{"formula": "Al3NiTi2 (110)", "sg": "P4/mmm, #123", "case": "spin-unpolarized", "xc": "r2SCAN meta-GGA", "surface energy per unit area [J/m^2]": 1.86}
{"formula": "YCoC6N6 (10-12)", "sg": "P63/mmc, #194", "case": "spin-unpolarized", "xc": "DFT-LDA", "surface energy per unit area [J/m^2]": 0.74}
{"formula": "Zr7Ba2O16 (11-23)", "sg": "R-3, #148", "xc": "r2SCAN meta-GGA", "surface energy per unit area [J/m^2]": 0.84}
{"formula": "Al2Co15Pr2 (0001)", "sg": "R-3m, #166", "xc": "r2SCAN meta-GGA", "surface energy per unit area [J/m^2]": 1.97}
{"formula": "Sn3NiCa3 (20-1)", "sg": "C2/m, #12", "case": "spin-unpolarized", "xc": "r2SCAN meta-GGA", "surface energy per unit area [J/m^2]": 0.53}
{"formula": "RuMn2V3 (203)", "sg": "P4/mmm, #123", "xc": "r2SCAN meta-GGA", "surface energy per unit area [J/m^2]": 2.53}
{"formula": "Hg5SeS4 (11-20)", "sg": "P3m1, #156", "xc": "r²SCAN+rVV10", "surface energy per unit area [J/m^2]": 0.26}
{"formula": "HfBa4O6 (11-20)", "sg": "R-3c, #167", "xc": "r2SCAN meta-GGA", "surface energy per unit area [J/m^2]": 0.66}
{"formula": "PdCoP (101)", "sg": "P4/nmm, #129", "case": "spin-unpolarized", "xc": "r2SCAN meta-GGA", "surface energy per unit area [J/m^2]": 1.51}
{"formula": "IrSi29N40 (011)", "sg": "P1, #1", "xc": "r2SCAN meta-GGA", "remark": "may be polar", "surface energy per unit area [J/m^2]": 2.52}
{"formula": "GaPt3 (101)", "sg": "P4/mbm, #127", "xc": "r2SCAN meta-GGA", "surface energy per unit area [J/m^2]": 1.64}
{"formula": "Sc6BiTe5 (131)", "sg": "C2/m, #12", "xc": "r²SCAN+rVV10", "surface energy per unit area [J/m^2]": 0.58}
{"formula": "Nb3C2 (010)", "sg": "C2/m, #12", "xc": "r2SCAN meta-GGA", "surface energy per unit area [J/m^2]": 2.08}
{"formula": "Sn2Y (111)", "sg": "Cmcm, #63", "xc": "DFT (PBEsol)", "surface energy per unit area [J/m^2]": 0.98}
{"formula": "Zn2Sn2SbAs3", "sg": "C2", "case": "(001) surface", "xc": "r²SCAN+rVV10", "surface energy per unit area [J/m^2]": 0.72}
{"formula": "ZnCu2SiTe4 (001)", "sg": "I-42m, #121", "case": "alternative termination", "xc": "r²SCAN+rVV10", "remark": "may be polar", "surface energy per unit area [J/m^2]": 1.07}
{"formula": "TaDyN2 (111)", "sg": "Pnma, #62", "xc": "r2SCAN meta-GGA", "surface energy per unit area [J/m^2]": 1.82}
{"formula": "NaBa16Ag7Sc8O32", "sg": "I4/mmm", "case": "(112) surface", "xc": "r2SCAN meta-GGA", "surface energy per unit area [J/m^2]": 1.20}
{"formula": "CoFe5Ge6 (001)", "sg": "P2/m, #10", "xc": "r2SCAN meta-GGA", "surface energy per unit area [J/m^2]": 1.28}
{"formula": "MoBa3N4 (010)", "sg": "Pbca, #61", "xc": "r2SCAN meta-GGA", "surface energy per unit area [J/m^2]": 0.64}
{"formula": "La4CaN4 (001)", "sg": "I4/m, #87", "xc": "r2SCAN meta-GGA", "surface energy per unit area [J/m^2]": 0.63}
{"formula": "FeMn3 (1-10)", "sg": "P1, #1", "xc": "r2SCAN meta-GGA", "surface energy per unit area [J/m^2]": 1.87}
{"formula": "SnAgPr (0001)", "sg": "P63mc, #186", "xc": "r2SCAN meta-GGA", "surface energy per unit area [J/m^2]": 1.11}
{"formula": "LaAsO3", "sg": "P21/m", "case": "(10-1) surface", "xc": "r2SCAN meta-GGA", "surface energy per unit area [J/m^2]": 0.51}